Computed values

| Formula | Space group | Functional | Remark | Mean electron mass [electron masses] |
|---|---|---|---|---|
| CaBa₃F₄Cl₄ | #107 | WC | - | 0.62 |
| GaIn₄P₅ | #160 | DFT-r2SCAN | - | 0.08 |
| GaInSc₂Si₄O₁₄ | #5 | DFT-PBEsol | - | 0.56 |
| ZrGe₂Si₃N₈ | #6 | DFT-PBEsol | doubtful | 0.52 |